- HfSnSe2Te2, atomically thin sheet, +1.5% in-plane biaxial strain: DFT (PBE) density of states within about 0.2 eV of the Fermi level 0.279 states/eV per atom, mean in-plane stress, positive in tension 0.854 N/m
- orthorhombic CaMg5SnGeO2 (space group No. 38): DFT (PBEsol) density of states within about 0.2 eV of the Fermi level 0.121 states/eV per atom, shear modulus (Hill average) 47.94 GPa, Young's modulus (Hill average) 117.7 GPa
- trigonal ZrMoN2 (space group No. 164), +3% biaxial (11-20) strain at constant perpendicular cell length: optB86b-vdW density of states within about 0.2 eV of the Fermi level 0.339 states/eV per atom
- cubic VNiSi (space group No. 216): DFT (LDA) density of states within about 0.2 eV of the Fermi level 1.384 states/eV per atom, mean Fermi velocity 1.456 10⁵ m/s, spin polarisation near the Fermi level 71.16 %, largest spin moment on one atom 0.656 μB
- cubic Nb4N (space group No. 221): WC density of states within about 0.2 eV of the Fermi level 0.961 states/eV per atom
- rhombohedral SnCdTe2 (space group No. 166), pressurized to 3 GPa: revTPSS density of states within about 0.2 eV of the Fermi level 0.259 states/eV per atom, mean Fermi velocity 6.760 10⁵ m/s
- rhombohedral Ru2RhNiAl4 (space group No. 166), under uniaxial strain of -2% in the [0001] direction: DFT (PBE) density of states within about 0.2 eV of the Fermi level 0.191 states/eV per atom, energy relative to the unstrained cell 5.184 meV/atom, uniaxial stress, positive in tension -6.546 GPa
- orthorhombic NbSi (space group No. 65): LDA+SOC density of states within about 0.2 eV of the Fermi level 0.531 states/eV per atom